Calculated properties

| Formula | System | Functional | Remark | Result |
|---|---|---|---|---|
| (101) surface of α-cristobalite SiO<sub>2</sub> with a single-silanol density of 4.9 nm⁻² | O atom (in a molecule with no bond to the surface; bonded to H and C; donating an H bond to O) of intact adsorbed EtCOOH, coverage 0.61 per nm² | r2SCAN ΔSCF on r2SCAN+rVV10 geometries | not checked against measurements | core-level O 1s binding-energy shift (relative to O bonded to H and C in gaseous EtCOOH) -0.67 eV; initial-state part of the O 1s shift (relative to O bonded to H and C in gaseous EtCOOH) 0.33 eV; final-state (screening) part of the O 1s shift (relative to O bonded to H and C in gaseous EtCOOH) -1.00 eV |
| amorphous InGaZnO<sub>4</sub> | Ga atom (bonded to 4 O; 2.50 Å from the defect) at interstitial H (charge -1; as H on metal; nearest metals Ga at 1.5 Å, Zn at 2.3 Å, Ga at 2.5 Å, Ga at 2.9 Å and Zn at 3.0 Å) | LAK on r2SCAN geometries | such values missed their lab check; a learned potential made the glass; the structure isn't a minimum in HSE06; usually not the lowest form at this charge | nuclear quadrupole coupling constant C_Q of ⁷¹Ga -23.5 MHz |